First-principles data

Compound  Space group  Functional  Result
Mg2CdTeSe2  #36  hybrid DFT (HSE06)  calculated bandgap 2.82 eV
C8H6O5Zn  Pca21  r2SCAN+rVV10 shifted to the HSE06 gap  RI at 589 nm (along a) 1.62; index of refraction along b at a wavelength of 589 nm 1.78; index of refraction along c at a wavelength of 589 nm 1.92
TmRu2Si2  I4/mmm  DFT (r2SCAN)  color coordinate L* 74; CIE a* -3; CIELAB b* 7; CIE 1976 a,b chroma 7
AgSnNb2S4  #164  DFT (r2SCAN)  number of electrons in occupied 4d states per Ag atom 9.8; Ag 4d-band center vs. EF (occupied states) -4.79 eV; number of electrons in occupied 5s states per Sn atom 1.7; Sn 5s-band center vs. EF (occupied states) -6.58 eV; number of electrons in occupied 5p states per Sn atom 2.1; Sn 5p-band center vs. EF (occupied states) -3.55 eV
K2CaH4  #139  DFT (r2SCAN)  me* (DOS) 2.6 m₀; conduction band effective density of states Nc at room temperature 1e+20 per cm³; splitting between the lowest and second-lowest conduction bands 0.76 eV; effective mass of holes 3.7 m₀; density of states effective mass of holes 13 m₀; valence-band effective DOS at room temperature 1.1e+21 per cm³
MnSeO4·5H2O  P-1  r2SCAN+U+rVV10  mh* (∥ b) 4.5 m₀
BaPb2Cl6  #162  r2SCAN+rVV10  volume per atom 34.0 A^3/atom
Rb2U3NpO12  #166  DFT (r2SCAN)  distance between the nearest neptunium and oxygen atoms 2.06 Å; distance between the nearest uranium and oxygen atoms 2.11 Å; distance between the nearest rubidium and oxygen atoms 3.34 Å
La2Ir2Si  C2/c  DFT (r2SCAN)  enthalpy of formation -0.92 eV per atom
NpPd2Si2  I4/mmm  DFT (r2SCAN)  bare intraband plasma frequency ħω_p 4.08 eV; lowest bulk plasmon energy 15.53 eV; plasmonic figure of merit −ε′/ε″ at 633 nm 0.26; solar energy absorption of an opaque layer 43 %; T_vis of a 10 nm film 36 %; absorptive part ε2 of the interband dielectric function averaged from 800 to 2500 nm 32
BaTaO2N  #123  r2SCAN + spin-orbit coupling  spin-orbit-induced spin splitting in the valence band 0.00 meV; spin-splitting coefficient αVB 0.00 eV Å; conduction-band spin-orbit splitting ΔSO 0.38 eV; spin splitting of the conduction band 0.00 meV; spin-splitting coefficient αCB 0.00 eV Å
Mg3Pt2Si2  #57  DFT (r2SCAN)  average volume of magnesium atoms by Bader partitioning 6.2 Å³; average volume of platinum atoms by Bader partitioning 31.6 Å³; average volume of silicon atoms by Bader partitioning 20.0 Å³
RhCu5Zn2  #55  DFT (r2SCAN)  σ_abs/V for a small spherical nanoparticle in water at λ = 400–700 nm 18 μm²/μm³; σ_abs/V for a small spherical nanoparticle in water at λ = 700–1350 nm 4.3 μm²/μm³
Tb7MnBr12  #148  r2SCAN+rVV10  electric field gradient Vzz at Mn -0.064 ×10²¹ V/m²; asymmetry parameter of the electric field gradient at Mn 0.00; Mn NQCC (absolute value) 0.512 MHz; position of the highest-frequency peak in the manganese NQR spectrum 0.154 MHz
Sr2CaTeO6  #14  DFT (r2SCAN)  elastic constant C44 67.8 GPa; elastic constant C55 61.2 GPa; elastic constant C66 73.8 GPa; elastic constant C15 -1.7 GPa; elastic constant C25 7.6 GPa; elastic constant C35 -9.7 GPa
Nb2CrMn5B2  #127  DFT (r2SCAN)  number of electrons in occupied 2p states per B atom 2.8; B 2p-band center vs. EF (occupied states) -3.90 eV
CaMnMo2O8  #119  r2SCAN+U  distance between the nearest molybdenum and oxygen atoms 1.76 Å; distance between the nearest manganese and oxygen atoms 2.24 Å; distance between the nearest calcium and oxygen atoms 2.27 Å
AgZn(SO4)2  #12  DFT (r2SCAN)  net spin moment 0.00 μ_B/atom
Ra3Ir2H12  #164  DFT (r2SCAN)  average volume of radium atoms by Bader partitioning 31.2 Å³; average volume of iridium atoms by Bader partitioning 20.5 Å³; average volume of hydrogen atoms by Bader partitioning 9.5 Å³
Li3Sr2YbBiSb2  #38  hybrid DFT (HSE06)  calculated bandgap 1.16 eV
C16H21BrO  #4  hybrid DFT (HSE06)  calculated bandgap 4.59 eV
LaErS3  P21/m  DFT (r2SCAN)  energy separation between the two highest valence bands 0.07 eV
Tl3PbIn3I8  #166  r2SCAN+rVV10  number of electrons in occupied 5s states per In atom 1.9; normalized first moment of the occupied In 5s projected density of states about the VBM -3.03 eV; number of electrons in occupied 5p states per In atom 1.0; number of electrons in occupied 5p states per I atom 5.2; normalized first moment of the occupied I 5p projected density of states about the VBM -2.43 eV
Y4GaSi3  #25  DFT (r2SCAN)  enthalpy of formation -0.88 eV per atom